r2SCAN predicts that Ti3Pt4Bi2Sb2 (I-42m) has a Ti phonon band center of 230 cm^-1, a Pt phonon band center of 118 cm^-1, a Bi phonon band center of 105 cm^-1 and a Sb phonon band center of 154 cm^-1.